r²SCAN gives Cu2O3 (space group Fdd2) a frequency of the highest phonon mode of 657 cm^-1, a maximum ω_LO(Γ) of 657 cm^-1, a phonon band center of 391 cm^-1, a Debye characteristic temperature from the first moment of the phonon spectrum of 750 K, a maximum phonon gap of 57 cm^-1 and an E_ZPE of 72.7 meV per atom.
r2SCAN+rVV10 gives copper aluminum ditelluride (CuAlTe2) (space group Pm, no. 6) a frequency of the highest phonon mode of 356 cm^-1, a maximum ω_LO(Γ) of 356 cm^-1, a phonon band center of 142 cm^-1, a Debye characteristic temperature from the first moment of the phonon spectrum of 273 K, a maximum phonon gap of 98 cm^-1 and an E_ZPE of 26.4 meV per atom. Measurements on CuAlTe2 (chalcopyrite, I-42d) find a Debye temperature of 303 K.
r²SCAN predicts that RbSmP4O12 (space group C2/c, no. 15) has a frequency of the highest phonon mode of 1353 cm^-1, a phonon band center of 504 cm^-1, a Debye characteristic temperature from the first moment of the phonon spectrum of 967 K, a maximum phonon gap of 101 cm^-1, an E_ZPE of 93.7 meV per atom and a specific heat at constant volume at 298 K of 0.525 J/g·K.
r²SCAN predicts that Co5B16 (space group Pmma, no. 51) has a frequency of the highest phonon mode of 1090 cm^-1, a phonon band center of 545 cm^-1, a Debye characteristic temperature from the first moment of the phonon spectrum of 1045 K, a maximum phonon gap of 76 cm^-1, an E_ZPE of 101.3 meV per atom and a specific heat at constant volume at 298 K of 0.661 J/g·K.
r²SCAN gives LiMnSb (space group P4/nmm, no. 129) a frequency of the highest phonon mode of 350 cm^-1, a maximum ω_LO(Γ) of 344 cm^-1, a phonon band center of 178 cm^-1, a Debye characteristic temperature from the first moment of the phonon spectrum of 341 K, a maximum phonon gap of 15 cm^-1 and an E_ZPE of 33.1 meV per atom.
r²SCAN predicts that Ca3BN3 (space group P4/mmm, no. 123) has a frequency of the highest phonon mode of 1774 cm^-1, a maximum ω_LO(Γ) of 1774 cm^-1, a phonon band center of 400 cm^-1, a Debye characteristic temperature from the first moment of the phonon spectrum of 767 K, a maximum phonon gap of 625 cm^-1 and an E_ZPE of 74.3 meV per atom.
r2SCAN+rVV10 predicts that CaBr2·6H2O (space group P321, no. 150) has a frequency of the highest phonon mode of 3654 cm^-1, a maximum ω_LO(Γ) of 3654 cm^-1, a phonon band center of 1062 cm^-1, a Debye characteristic temperature from the first moment of the phonon spectrum of 2037 K, a maximum phonon gap of 1850 cm^-1 and an E_ZPE of 197.5 meV per atom.
r²SCAN predicts that Sr2CaBN3 (space group P4/mmm) has a frequency of the highest phonon mode of 1754 cm^-1, a maximum ω_LO(Γ) of 1753 cm^-1, a phonon band center of 359 cm^-1, a Debye characteristic temperature from the first moment of the phonon spectrum of 689 K, a maximum phonon gap of 632 cm^-1 and an E_ZPE of 66.8 meV per atom.
r²SCAN predicts that baddeleyite-type scandium oxyfluoride has a frequency of the highest phonon mode of 732 cm^-1, a maximum ω_LO(Γ) of 732 cm^-1, a phonon band center of 349 cm^-1, a Debye characteristic temperature from the first moment of the phonon spectrum of 670 K, a maximum phonon gap of 0 cm^-1 and an E_ZPE of 64.9 meV per atom.
r2SCAN+U gives Na2UF6 (space group P-3) a frequency of the highest phonon mode of 511 cm^-1, a maximum ω_LO(Γ) of 510 cm^-1, a phonon band center of 231 cm^-1, a Debye characteristic temperature from the first moment of the phonon spectrum of 444 K, a maximum phonon gap of 29 cm^-1 and an E_ZPE of 43.1 meV per atom.
r2SCAN+rVV10 gives 1T-platinum diselenide (remark: may be too low, without LO-TO splitting) a frequency of the highest phonon mode of 234 cm^-1.
r²SCAN predicts that gallium tantalate (GaTaO4) (space group Pna21, no. 33) has a frequency of the highest phonon mode of 851 cm^-1, a maximum ω_LO(Γ) of 851 cm^-1, a phonon band center of 383 cm^-1, a Debye characteristic temperature from the first moment of the phonon spectrum of 736 K, a maximum phonon gap of 0 cm^-1 and an E_ZPE of 71.3 meV per atom.
r²SCAN gives lithium indium molybdate (LiInMo2O8) (space group C2/c, no. 15) a frequency of the highest phonon mode of 999 cm^-1, a phonon band center of 388 cm^-1, a Debye characteristic temperature from the first moment of the phonon spectrum of 745 K, a maximum phonon gap of 55 cm^-1, an E_ZPE of 72.2 meV per atom and a specific heat at constant volume at 298 K of 0.501 J/g·K.
r2SCAN+U predicts that Cr2VMoO6 (space group R3, no. 146) has a frequency of the highest phonon mode of 685 cm^-1, a maximum ω_LO(Γ) of 677 cm^-1, a phonon band center of 393 cm^-1, a Debye characteristic temperature from the first moment of the phonon spectrum of 754 K, a maximum phonon gap of 17 cm^-1 and an E_ZPE of 73.1 meV per atom.
r2SCAN+rVV10 predicts that Sc(NH3)Cl3 (space group P-1, no. 2) has a frequency of the highest phonon mode of 3506 cm^-1, a maximum ω_LO(Γ) of 3506 cm^-1, a phonon band center of 793 cm^-1, a Debye characteristic temperature from the first moment of the phonon spectrum of 1520 K, a maximum phonon gap of 1710 cm^-1 and an E_ZPE of 147.4 meV per atom.
r²SCAN gives LaGaIrO6 (space group P-31c, no. 163) a frequency of the highest phonon mode of 737 cm^-1, a phonon band center of 349 cm^-1, a Debye characteristic temperature from the first moment of the phonon spectrum of 669 K, a maximum phonon gap of 34 cm^-1, an E_ZPE of 64.9 meV per atom and a specific heat at constant volume at 298 K of 0.347 J/g·K.